DFT results

Formula	Space group	System	Functional	Remark	Result
the reaction SiI2N(C(CH3)(NCH(CH3)2))(CH(CH3)2)* → SiIN(C(CH3)(NCH(CH3)2))(CH(CH3)2)* + I* on Ni/Si-terminated NiSi(010) (axes b < a < c)	-	-	optB88-vdW//rev-vdW-DF2	the same calculation in rev-vdW-DF2 missed its lab check	forward activation barrier from the adsorbed reactant 0.10 eV
TaSi<sub>2</sub> (tantalum silicide)	P6<sub>2</sub>22	P hopping between interstitial positions, migration through the Si site with P kicking out its occupant, direction of minimum diffusivity, (001) in-plane	r2SCAN + harmonic transition-state theory	not checked against measurements; one saddle of the network is mostly a move of host atoms, with an assumed prefactor; most of the impurity would be trapped at vacancies, so a measured diffusivity would be lower	log₁₀ D (D in m²/s) at 100 °C -18.8; log₁₀ D (D in m²/s) at 400 °C -13.1; log₁₀ D (D in m²/s) at 800 °C -10.5; activation energy for diffusion from the Arrhenius slope at 400 °C 0.94 eV; log₁₀[D₀/(m² s⁻¹)] at 400 °C -6.1
trigonal LiNbO<sub>3</sub>	-	Ag at the Nb position	r2SCAN	-	nearest-neighbor Ag-O distance (charge state -3) 2.10 Å; displacement of Ag from the lattice site in charge state -3 0.06 Å; nearest-neighbor Ag-O distance (charge state -4) 2.19 Å; displacement of Ag from the lattice site in charge state -4 0.07 Å
Mo(110), with half a layer of O in threefold hollows (2×1)	-	C atom (bonded to 3 H and C; one of 4 alike) of intact adsorbed Si(OEt)4, coverage 0.89 per nm²	r2SCAN ΔSCF on r2SCAN+rVV10 geometries	not checked against measurements; at best metastable, as a reacted form is lower	initial-state part of the C 1s shift (relative to C bonded to 3 H and C in gaseous Si(OEt)4, after adding the adsorbate-free surface's work function) 1.13 eV
rs-ZnO with 16.7 cation% Na and 16.7 cation% Y	-	zero external stress, random alloy modelled by one Zn<sub>32</sub>Na<sub>8</sub>Y<sub>8</sub>O<sub>48</sub> SQS	LDA	not checked against measurements	cell parameter a 4.379 Å
CH<sub>3</sub>CH<sub>2</sub>CHC(ads) on RuAl(110) with Al/Ru termination	-	-	rev-vdW-DF2	-	net Bader charge of the adsorbate -0.69 e; ΔΦ<sub>ads</sub> at an area of 1.01 nm² per adsorbate -0.40 eV; top harmonic vibrational frequency of the adsorbed species 3012 cm^-1
Cu<sub>2</sub>O(111) (clean surface)	-	Cl atom (in Cl4Si2; bonded to Si; one of 3 alike) of reacted Si2Cl6 (split into Cl4Si2 (on Cu and O) and 2 × Cl (on Cu)), at a coverage of 0.81/nm²	r2SCAN+rVV10	another termination may be more stable; the surface is metastable, as it has a lower form; other products may be lower	d_Cl-Si 2.02 Å; height along the surface normal, measured from the adsorbate-free slab's topmost heavy atom 3.1 Å
GaAl7N8	Cm	Bi on Al's site, an ordered alloy, on the 4b site with 4 N neighbours at a mean 1.89 Å	HSE06	-	ZPL energy for electron capture by the +1 charge state 2.66 eV; lattice relaxation energy for electron capture by the +1 charge state 0.68 eV; average phonon energy for electron capture in charge state +1 82 meV; S (Huang–Rhys, lower bound) for e⁻ capture at q = +1 8.3; classical barrier for nonradiative electron capture in the +1 charge state 1.43 eV; free-to-bound emission peak (radiative electron capture, initial q = +1) 1.97 eV
isolated Zn adatom at the B-type step (triangular microfacet) on Al(111)	-	-	PBEsol	-	energy at the lower step edge relative to the terrace -0.676 eV
CuAl<sub>2</sub> intermetallic	I4/mcm	Cl at a vacancy of Al near Al on Cu's site	r2SCAN	not checked against measurements	formation energy relative to that of off-center Cl on Cu's site -0.92 eV
the aqueous cleavage of the Si-O bond of Si(OH)3-OTi(OH)3 (a cluster model of a silicate of Ti) by H3PO4	-	3 further explicit waters, etchant at 1 mol/L, associative path	LC-ωPBE-D3(BJ)/SMD//B3LYP-D4	this method missed its lab check; the change with temperature is unreliable; the metal has fewer neighbors than in many solids, so may react far more easily than its film; the metal may hold too few waters; forms with a further bridge, which can be much lower, were left out	log10 of the Eyring rate constant per bond (s⁻¹) at 80 °C and 1 M etchant 4.9; log10 of the Eyring rate constant per bond (s⁻¹) at 160 °C and 1 M etchant 4.6
O vacancy near the amorphous La<sub>2</sub>O<sub>3</sub>/amorphous HfO<sub>2</sub> interface	-	at a depth of 2.3 Å in amorphous La<sub>2</sub>O<sub>3</sub> from interface 1, 4-fold coordinated by La	HSE06	one site in one model; the glass itself may hold the carrier; includes a wider rearrangement of the stack; a lower structure may be missing; this method missed its lab check; includes rebonding	1D configuration coordinate offset ΔQ, charge states +2/0 21.6 amu^½ Å
Ge(100)-(2×1), with one OH and one H on each dimer, and every OH on the same side of the row	-	etch step (*Ge)2(*GeH)Ge(OH) + HF(g) + HF(g) → (*Ge)2(*GeH)GeF + HF(g) + H2O(g) (HF replacing OH, with a second HF as the proton's relay), at the Ge that starts bonded to O at 1.80, Ge at 2.44, Ge at 2.45 and Ge at 2.52 Å, whose 1.80 Å bond breaks, 1.28 nm² cell	transition-state theory on rev-vdW-DF2//r2SCAN+rVV10	r2SCAN+rVV10 missed its lab check on barriers; the products lie above the transition state	log10 k (k in s⁻¹, reaction from the adsorbed state, 25 °C) 2.0; log10 k (k in s⁻¹, reaction from the adsorbed state, 250 °C) 6.8; log10 k (k in s⁻¹, reaction from the adsorbed state, 600 °C) 9.4
α-quartz SiO2(10-10) with 7.6 vicinal silanols per nm², after replacing 2.3 OH per nm² by Cl	-	1.31 nm² surface cell	r2SCAN+rVV10	-	no. of broken back bonds (whole cell) 0
reaction of SiF(OH)<sub>3</sub> with H<sub>2</sub>O to form Si(OH)<sub>4</sub> and HF in the gas phase	-	-	ωB97M-V//ωB97X-D3(BJ)	-	ΔH<sub>r</sub>(T = 298 K) 38.5 kJ mol⁻¹; reaction Gibbs energy Δ<sub>r</sub>G at 100 °C and 1 bar 46.6 kJ mol⁻¹; reaction Gibbs energy Δ<sub>r</sub>G at 200 °C and 1 bar 48.6 kJ mol⁻¹; reaction Gibbs energy Δ<sub>r</sub>G at 300 °C and 1 bar 50.5 kJ mol⁻¹; reaction Gibbs energy Δ<sub>r</sub>G at 400 °C and 1 bar 52.2 kJ mol⁻¹
reaction of BBr<sub>3</sub> with CH<sub>3</sub>C(O)OH to form BBr<sub>2</sub>OC(CH<sub>3</sub>)(O) and HBr in the gas phase	-	-	r2SCAN-D4//ωB97X-D3(BJ)	-	ΔH<sub>r</sub>(T = 298 K) -25.9 kJ mol⁻¹